Simulation summary

When Ca2AuGe3 in Fmmm, orthorhombic is calculated with r²SCAN, the 5d-projected electron count per Au site in the occupied bands is 9.7, the occupied Au 5d band centre relative to E_F is -5.53 eV, the 4s-projected electron count per Ge site in the occupied bands is 1.4, the occupied Ge 4s band centre relative to E_F is -9.30 eV, the 4p-projected electron count per Ge site in the occupied bands is 3.4 and the occupied Ge 4p band centre relative to E_F is -3.31 eV.

We ran r²SCAN on LaIr2Al3 in Cmcm, orthorhombic and found that its 3p-projected electron count per Al site in the occupied bands is 2.1 and its occupied Al 3p band centre relative to E_F is -3.48 eV.

We ran r2SCAN+rVV10 on BaSn5Te7 in Cmcm, orthorhombic and found that its 5p-projected electron count per Ba site in the occupied bands is 6.0, its occupied Ba 5p band centre relative to E_F is -13.57 eV, its 5s-projected electron count per Sn site in the occupied bands is 1.8, its occupied Sn 5s band centre relative to E_F is -6.33 eV, its 5p-projected electron count per Sn site in the occupied bands is 2.0 and its 5s-projected electron count per Te site in the occupied bands is 1.8.

When Ta2NiTe5 in Cmcm is calculated with r2SCAN+rVV10, the 5p-projected electron count per Te site in the occupied bands is 4.2 and the occupied Te 5p band centre relative to E_F is -3.24 eV.

We ran r²SCAN on Sr8Cu2Au in C2/m, monoclinic and found that its 3d-projected electron count per Cu site in the occupied bands is 9.9, its occupied Cu 3d band centre relative to E_F is -3.08 eV, its 5d-projected electron count per Au site in the occupied bands is 9.9 and its occupied Au 5d band centre relative to E_F is -5.00 eV.

When K3NiBrF6 in P4/mbm, tetragonal is calculated with r2SCAN+U, the 3p-projected electron count per K site in the occupied bands is 6.0, the potassium 3p band centre (filled states only, valence band top at zero) is -10.98 eV, the 3d-projected electron count per Ni site in the occupied bands is 7.7, the nickel 3d band centre (filled states only, valence band top at zero) is -4.75 eV, the 4p-projected electron count per Br site in the occupied bands is 5.8 and the bromine 4p band centre (filled states only, valence band top at zero) is -0.26 eV.

We ran r2SCAN+U on Ni3Mn2Nb(PO4)6 in P1, triclinic and found that its 3p-projected electron count per P site in the occupied bands is 1.0, its phosphorus 3p band centre (filled states only, valence band top at zero) is -5.45 eV, its 2p-projected electron count per O site in the occupied bands is 5.0 and its oxygen 2p band centre (filled states only, valence band top at zero) is -3.39 eV.

When SmAg2In in Fm-3m is calculated with r²SCAN, the 5d-projected electron count per Sm site in the occupied bands is 2.4, the occupied Sm 5d band centre relative to E_F is -2.22 eV, the 4d-projected electron count per Ag site in the occupied bands is 9.7, the occupied Ag 4d band centre relative to E_F is -5.07 eV, the 5s-projected electron count per In site in the occupied bands is 1.2 and the occupied In 5s band centre relative to E_F is -5.81 eV.